Calculated properties

r2SCAN meta-GGA gives the (Hᵢ–Ti_Hf) defect complex in hafnon (hafnium silicate) (charge +1) (remark: such values missed their lab check; the frozen core may make Si's shifts 10 to 20% too large) an initial-state Si 2p binding-energy shift from the perfect crystal (one atom 2.9 Å from the defect's centre) of 0.80 eV and an initial-state Si 2p binding-energy shift from the perfect crystal (one atom 3.7 Å from the defect's centre) of 0.32 eV. r2SCAN meta-GGA predicts that Te on Si's site next to Te on Si's site in diamond cubic Si (Fd-3m) (charge 0) (remark: such values missed their lab check; one k-point can split like atoms by about 0.3 eV; the frozen core may make Si's shifts 10 to 20% too large) has an initial-state Si 2p binding-energy shift from the perfect crystal (mean over 2 atoms 3.1 Å from the defect's centre, the lower in value of 2 sorts there) of 0.34 eV, an initial-state Si 2p binding-energy shift from the perfect crystal (one atom 3.1 Å from the defect's centre, the higher in value of 2 sorts there) of 0.43 eV, an initial-state Si 2p binding-energy shift from the perfect crystal (mean over 3 atoms 3.5 Å from the defect's centre) of 0.65 eV, an initial-state Si 2p binding-energy shift from the perfect crystal (mean over 2 atoms 4.2 Å from the defect's centre) of 0.21 eV, an initial-state Si 2p binding-energy shift from the perfect crystal (mean over 3 atoms 4.6 Å from the defect's centre) of 0.04 eV and an initial-state Si 2p binding-energy shift from the perfect crystal (mean over 3 atoms 5.2 Å from the defect's centre) of 0.05 eV. r2SCAN meta-GGA predicts that Hf on Si's site next to a vacancy of N in beta-Si3N4 (P63/m) (charge -3, on the N site with 3 Si at 1.73 to 1.74 Å) (remark: such values missed their lab check; the frozen core may make Si's shifts 10 to 20% too large) has an initial-state Si 2p binding-energy shift from the perfect crystal (mean over 2 atoms 2.0 Å from the defect's centre) of -2.86 eV, an initial-state Si 2p binding-energy shift from the perfect crystal (one atom 2.7 Å from the defect's centre) of -2.09 eV, an initial-state Si 2p binding-energy shift from the perfect crystal (mean over 2 atoms 3.2 Å from the defect's centre) of -1.81 eV and an initial-state Si 2p binding-energy shift from the perfect crystal (one atom 3.7 Å from the defect's centre) of -1.35 eV.